Simulation summary

formula	symmetry	case	theory	remark	result
baddeleyite-type HfO2	-	O-site As (As_O), 4-fold Hf-coordinated O site, mean distance 2.20 Å, total magnetic moment 0 μB for q = +5 and 1 μB for q = +4, metastable configuration for q = +5	DD-r2SCAN	it has rearranged away from the named sites; one charge is never the lowest (negative U); an unsure charge correction; such barriers missed their lab check, and real ones can be far lower	Marcus capture barrier (electron capture at charge +5) 0.61 eV
diamond cubic Si	Fd-3m	Au on Si's site next to In on Si's site, net spin 1 μB at charge -1 and 0 μB at charge -2	r2SCAN	one charge would lose its carrier to a band; such barriers missed their lab check, and real ones can be far lower	Marcus capture barrier (electron capture at charge -1) 0.13 eV; Marcus capture barrier (hole capture at charge -2) 1.76 eV
quartz (SiO2)	P3_221	Si-site Re (Re_Si), total magnetic moment 1 μB for q = +2 and 2 μB for q = +1	HSE06	such barriers missed their lab check, and real ones can be far lower	Marcus capture barrier (hole capture at charge +1) 0.02 eV
β-Si3N4	P6_3/m	Si-site Ir (Ir_Si), total magnetic moment 2 μB for q = -1 and 1 μB for q = -2	HISS	the spin is unsure; the carrier changes its orbital on the way; such barriers missed their lab check, and real ones can be far lower	Marcus capture barrier (electron capture at charge -1) 0.45 eV